Within r²SCAN molecular dynamics, the recoil ejection of SiF from the surface of initially bare Si(100), with buckled dimers (p(2×2)), then modified (added HF: 1.7 per nm²) (kick along the outward normal to the group SiF as a whole, which has 3 Si-Si bonds to the surface and whose Si lies 1.50 Å below the highest atom, 1.18 nm² cell at 0 K, one trajectory after a recoil of 8.453 eV) is found to have a force on SiF at 8.8 fs (positive back toward the surface) of 3.39 eV/Å, a force on SiF at 19.3 fs (positive back toward the surface) of 4.40 eV/Å, a force on SiF at 31.3 fs (positive back toward the surface) of 2.43 eV/Å, a force on SiF at 44.8 fs (positive back toward the surface) of 1.27 eV/Å, a force on SiF at 61.3 fs (positive back toward the surface) of 1.22 eV/Å and a force on SiF at 79.3 fs (positive back toward the surface) of 1.09 eV/Å.

Within r²SCAN molecular dynamics, one impact of a neutral 50 eV Ar atom on restructured form of amorphous Al2O3 with F (normal incidence, impact parameters 0.41 Å to Al (1.6 Å deep) and 1.94 Å to O (0.8 Å deep), slab at 0 K, depth measured from the topmost host atom, positive inward) (remark: one trajectory, not a mean; a learned potential made the glass) is found to have a projectile kinetic energy Ek at time 0.8 fs of 50.05 eV, a projectile kinetic energy Ek at time 5 fs of 49.99 eV, a projectile kinetic energy Ek at time 9.2 fs of 49.30 eV, a projectile kinetic energy Ek at time 13.4 fs of 45.55 eV, a projectile kinetic energy Ek at time 18.7 fs of 20.56 eV and a projectile kinetic energy Ek at time 19.6 fs of 14.25 eV.

Within optB88-vdW//rev-vdW-DF2, the reaction 11/3 Ni2Al3(s) + Ni(CO)4(g) → 4/3 Al2O3(s) + 25/3 NiAl(s) + 4 C(s) (remark: this method missed its lab check, putting depositions too far uphill) is found to have a ΔE_elec of reaction of -15.70 eV, a ΔrG at 200 °C, pi = 1 bar for every gas of -13.98 eV, a ΔrG at 300 °C, pi = 1 bar for every gas of -13.65 eV and a ΔrG at 400 °C, pi = 1 bar for every gas of -13.30 eV.

Within optB88-vdW on rev-vdW-DF2 geometries, an ordered monolayer of the carboxylic acid C19H38O2 (R-COOH → RCOO* + ½ H2, R = octadecyl) on bare Al(111) substrate (remark: this kind of calculation missed its lab check) is found to have a coverage Γ of lowest E per molecule (tested at 3.63, 4.15 and 4.84) of 4.15 molecules/nm².